Within LC-ωPBE-D3(BJ)/SMD//B3LYP-D4, the aqueous cleavage of the Si-O bond of Si(OSiH3)(OH)2-OSiH3 (a cluster model of SiO2) by HF2⁻ with NH4⁺ (3 further explicit waters, etchant at 1 mol/L, its parts already together, associative path) (remark: this method missed its lab check; the change with temperature is unreliable) is found to have a log10 of the Eyring rate per bond in s⁻¹ (80 °C, 1 mol/L of preassociated etchant) of 2.2.

the aqueous cleavage of the Si-O bond of Si(OH)2-O in the ring Si(OH)2O(Si(OH)2O) (a cluster model of strained SiO2) by HF2⁻ (3 added explicit waters, c(etchant) = 1 mol/L, along the associative path) was studied in LC-ωPBE-D3(BJ)/SMD//B3LYP-D4 (remark: this method missed its lab check; the change with temperature is unreliable), where its log10 of the Eyring rate per bond in s⁻¹ (80 °C, 1 mol/L of etchant) equals 8.3.

Within r2SCAN-D4/SMD//B3LYP-D4, F⁻-induced Ge–H bond scission in the SiGe model cluster Ge(SiH3)3–H in water (1 M etchant, +3 explicit H2O, direct reaction, no adduct formed) (remark: this method missed its lab check; the change with temperature is unreliable; a lower path may exist; ωB97M-V's barriers for Ge and SiGe are far above those from measured etch rates) is found to have a log10 of the Eyring rate per bond in s⁻¹ (80 °C, 1 mol/L of etchant) of -15.1.

Within DLPNO-CCSD(T)/CBS//B3LYP-D4 plus ωB97M-V/SMD solvation, aqueous-phase Si–Cl scission of SiCl3-Cl by the OH⁻ ion (3 added explicit waters, c(etchant) = 1 mol/L, along the associative path) (remark: this method missed its lab check; the change with temperature is unreliable) is found to have a log10 of the Eyring rate per bond in s⁻¹ (80 °C, 1 mol/L of etchant) of 3.1.

Si–N bond cleavage in Si(NH2)3-N(CH3)2 (a cluster model of SiCN) by HF together with H3O⁺ in aqueous solution (associative route in 1 M pre-associated etchant with 3 extra explicit solvent waters) was studied in PBE0-D3(BJ)/SMD//B3LYP-D4 (remark: this method missed its lab check; the change with temperature is unreliable; probably overstates the barrier, as another protonated group would leave first; ωB97M-V's Si-N barriers are far below those from measured etch rates), where its log10 of the Eyring rate per bond in s⁻¹ (80 °C, 1 mol/L of preassociated etchant) equals 6.6.

Within ωB97M-V/C-PCM//B3LYP-D4, the Ti(OH)3-NH2 + H3PO4 reaction in water (Ti–N cleavage, cluster model of an oxidized Ti nitride surface) (explicit solvation by 3 further H2O, 1 mol dm⁻³ etchant, mechanism in which the metal first coordinates the new ligand) (remark: this method missed its lab check; the change with temperature is unreliable; the metal has fewer neighbors than in many solids, so may react far more easily than its film; the metal may hold too few waters; ωB97M-V's barriers on metals are below measured ones) is found to have a log10 of the Eyring rate per bond in s⁻¹ (80 °C, 1 mol/L of etchant) of 6.8 and a log10 of the Eyring rate per bond in s⁻¹ (160 °C, 1 mol/L of etchant) of 7.9.

the H3PO4-assisted SiF3-NH2 + H2O reaction (aqueous Si–N cleavage, silicon nitride cluster model) (3 added explicit waters, c(etchant) = 1 mol/L, along the associative path) was studied in PBE0-D3(BJ)/SMD//B3LYP-D4 (remark: this method missed its lab check; the change with temperature is unreliable; ωB97M-V's Si-N barriers are far below those from measured etch rates), where its log10 of the Eyring rate per bond in s⁻¹ (80 °C, 1 mol/L of etchant) equals 3.8 and its log10 of the Eyring rate per bond in s⁻¹ (160 °C, 1 mol/L of etchant) equals 5.7.

Within r2SCAN-D4/SMD//B3LYP-D4, hydrolytic cleavage of the silicon–nitrogen bond of the SiCN model compound Si(CH2SiH3)(OH)2-NHSiH3 by H3O⁺ in aqueous acid (3 added explicit waters, c(etchant) = 1 mol/L, along the associative path) (remark: this method missed its lab check; the change with temperature is unreliable; ωB97M-V's Si-N barriers are far below those from measured etch rates) is found to have a log10 of the Eyring rate per bond in s⁻¹ (80 °C, 1 mol/L of etchant) of 5.0 and a log10 of the Eyring rate per bond in s⁻¹ (160 °C, 1 mol/L of etchant) of 4.5.

the aqueous cleavage of the Ge-O bond of Ge(OH)3-OSiH3 (a cluster model of SiGe's oxide) by acetic acid (3 added explicit waters, c(etchant) = 1 mol/L, along the associative path) was studied in ωB97M-V/C-PCM//B3LYP-D4 (remark: this method missed its lab check; the change with temperature is unreliable), where its log10 of the Eyring rate per bond in s⁻¹ (80 °C, 1 mol/L of etchant) equals 0.3.

Within LC-ωPBE-D3(BJ)/SMD//B3LYP-D4, the cleavage of the Si–O bond by aqueous H2PO4⁻ in the Si(OSiH3)2F-OSiH3 cluster model of SiO2 (3 added explicit waters, c(etchant) = 1 mol/L, along the associative path) (remark: this method missed its lab check; the change with temperature is unreliable) is found to have a log10 of the Eyring rate per bond in s⁻¹ (80 °C, 1 mol/L of etchant) of 5.9 and a log10 of the Eyring rate per bond in s⁻¹ (160 °C, 1 mol/L of etchant) of 5.3.

Within ωB97M-V/C-PCM//B3LYP-D4, the Zr-O bond-breaking reaction in aqueous etching of Zr silicate by the F⁻ ion (cluster model Zr(OH)3-OSi(OH)3) (explicit solvation by 3 further H2O, 1 mol dm⁻³ etchant, mechanism in which the metal first coordinates the new ligand) (remark: this method missed its lab check; the change with temperature is unreliable; the metal has fewer neighbors than in many solids, so may react far more easily than its film; the metal may hold too few waters; ωB97M-V's barriers on metals are below measured ones; forms with a further bridge, which can be much lower, were left out) is found to have a log10 of the Eyring rate per bond in s⁻¹ (80 °C, 1 mol/L of etchant) of 3.8.

Within PBE0-D3(BJ)/SMD//B3LYP-D4, the cleavage of the Si–N bond in the silicon nitride model cluster Si(OH)3-N(SiH3)2 by aqueous HF2⁻ in the presence of NH4⁺ (associative route in 1 M pre-associated etchant with 3 extra explicit solvent waters) (remark: this method missed its lab check; the change with temperature is unreliable; ωB97M-V's Si-N barriers are far below those from measured etch rates) is found to have a log10 of the Eyring rate per bond in s⁻¹ (80 °C, 1 mol/L of preassociated etchant) of 0.4.

Within r2SCAN-D4/SMD//B3LYP-D4, F⁻-induced Si–O scission of Si(OSiH3)2(NH2)-OSiH3 (SiON cluster model) in water (3 added explicit waters, c(etchant) = 1 mol/L, along the associative path) (remark: this method missed its lab check; the change with temperature is unreliable) is found to have a log10 of the Eyring rate per bond in s⁻¹ (80 °C, 1 mol/L of etchant) of 1.5.

Within r2SCAN-D4/SMD//B3LYP-D4, aqueous Si–N bond hydrolysis in the silicon nitride model cluster Si(NHSiH3)2F-NHSiH3 with assistance from H2PO4⁻ (3 added explicit waters, c(etchant) = 1 mol/L, along the associative path) (remark: this method missed its lab check; the change with temperature is unreliable; ωB97M-V's Si-N barriers are far below those from measured etch rates) is found to have a log10 of the Eyring rate per bond in s⁻¹ (80 °C, 1 mol/L of etchant) of 5.5 and a log10 of the Eyring rate per bond in s⁻¹ (160 °C, 1 mol/L of etchant) of 5.1.

the oxidation of the Si-Sn bond in the SiGeSn cluster model SiH3-SnH3 by aqueous peracetic acid (microsolvated by 3 additional waters, 1 mol/L etchant, concerted oxidation) was studied in PBE0-D3(BJ)/SMD//B3LYP-D4 (remark: this method missed its lab check; the change with temperature is unreliable), where its log10 of the Eyring rate per bond in s⁻¹ (80 °C, 1 mol/L of etchant) equals -2.5.

the reaction in which aqueous F⁻ cleaves the Si-H bond of SiF3-H (3 added explicit waters, c(etchant) = 1 mol/L, along the associative path) was studied in r2SCAN-D4/SMD//B3LYP-D4 (remark: this method missed its lab check; the change with temperature is unreliable), where its log10 of the Eyring rate per bond in s⁻¹ (80 °C, 1 mol/L of etchant) equals 4.5.

Within ωB97M-V/C-PCM//B3LYP-D4, Si-Si dimer bond cleavage by aqueous HF2⁻ at SiF-Si in the H-terminated nine-atom Si(100) cage cluster model of silicon (3 added explicit waters, c(etchant) = 1 mol/L, along the associative path) (remark: this method missed its lab check; the change with temperature is unreliable) is found to have a log10 of the Eyring rate per bond in s⁻¹ (80 °C, 1 mol/L of etchant) of 3.0.

the aqueous cleavage of the Sn-O bond of Sn(OH)3-OSn(OH)2CH3 (a cluster model of a tin-oxo resist) by H2O2 (keeping its O-O bond) (3 further explicit waters, etchant at 1 mol/L, a path on which the metal first binds the new group) was studied in PBE0-D3(BJ)/SMD//B3LYP-D4 (remark: this method missed its lab check; the change with temperature is unreliable; rough, as its top isn't a saddle; the metal has fewer neighbors than in many solids, so may react far more easily than its film; the metal may hold too few waters; ωB97M-V's barriers on metals are below measured ones; forms with a further bridge, which can be much lower, were left out), where its log10 of the Eyring rate per bond in s⁻¹ (80 °C, 1 mol/L of etchant) equals 6.5.

the aqueous-phase H2O2 oxidation of the Si-Si bond in a SiH2(OH)-Si(GeH3)3 cluster representing SiGe (3 more waters included explicitly, 1 mol dm⁻³ etchant, oxidation proceeds stepwise) was studied in LC-ωPBE-D3(BJ)/SMD//B3LYP-D4 (remark: this method missed its lab check; the change with temperature is unreliable), where its log10 of the Eyring rate per bond in s⁻¹ (80 °C, 1 mol/L of etchant) equals -6.7.

the aqueous oxidation of the Si-Si bond of SiHF2-SiH3 (a cluster model of silicon) by H2O2 (3 further explicit waters, etchant at 1 mol/L, multistep oxidation) was studied in PBE0-D3(BJ)/SMD//B3LYP-D4 (remark: this method missed its lab check; the change with temperature is unreliable), where its log10 of the Eyring rate per bond in s⁻¹ (80 °C, 1 mol/L of etchant) equals 4.2.

Within LC-ωPBE-D3(BJ)/SMD//B3LYP-D4, the aqueous cleavage of the Si-C bond of Si(OH)3-CH2OH (a cluster model of a low-k film, as made or after a plasma) by acid hydrolysis with H3O⁺ (dissociative mechanism, 3 additional explicit waters, etchant concentration 1 mol/L) (remark: this method missed its lab check; the change with temperature is unreliable; probably too high, as the hydronium must stay beside the bond) is found to have a log10 of the Eyring rate per bond in s⁻¹ (80 °C, 1 mol/L of etchant) of -16.9 and a log10 of the Eyring rate per bond in s⁻¹ (160 °C, 1 mol/L of etchant) of -13.3.

Within r2SCAN-D4/SMD//B3LYP-D4, the aqueous cleavage of the Sn-O bond of Sn(OH)3-OZn(OH)(H2O)2 (a cluster model of an oxide of In, Ga, Zn or Sn, such as IGZO or ITO) by HCl (3 further explicit waters, etchant at 1 mol/L, its parts already together, a path on which the metal first binds the new group) (remark: this method missed its lab check; the change with temperature is unreliable; the metal has fewer neighbors than in many solids, so may react far more easily than its film; the metal may hold too few waters; ωB97M-V's barriers on metals are below measured ones; forms with a further bridge, which can be much lower, were left out) is found to have a log10 of the Eyring rate per bond in s⁻¹ (80 °C, 1 mol/L of preassociated etchant) of 3.6.

the aqueous cleavage of the Si-H bond of Si(SiH3)(NH2)(OH)-H (a cluster model of silicon with nitrogen) by HF2⁻ (3 added explicit waters, c(etchant) = 1 mol/L, along the associative path) was studied in PBE0-D3(BJ)/SMD//B3LYP-D4 (remark: this method missed its lab check; the change with temperature is unreliable; probably overstates the barrier, as another protonated group would leave first), where its log10 of the Eyring rate per bond in s⁻¹ (80 °C, 1 mol/L of etchant) equals 1.4.

the reaction Si(SiH3)2(OH)-SiH3 + HF2⁻ (Si-Si cleavage, aqueous, Si cluster model) (no further explicit waters, etchant at 1 mol/L, associative path) was studied in r2SCAN-D4/SMD//B3LYP-D4 (remark: this method missed its lab check; the change with temperature is unreliable; with so few waters the separated reactants lie too high, so the etchant seems too reactive), where its log10 of the Eyring rate per bond in s⁻¹ (80 °C, 1 mol/L of etchant) equals 2.5.